DFT results

| formula | space group | system | method | remark | result |
|---|---|---|---|---|---|
| WSi2 | I4/mmm | Bi-on-W substitution (Bi_W) | r2SCAN | not checked against measurements; may not be converged with the cell's size | solution energy (against bulk Bi and bulk W) 8.49 eV |
| an adlayer of HCOO on Ir(100) | - | 1.19 nm² cell | rev-vdW-DF2 | at best metastable in rev-vdW-DF2; a forced packing, past saturation | work function (11.8 per nm²) 7.88 eV; mean Bader charge per adsorbate (11.8 per nm²) -0.40 e |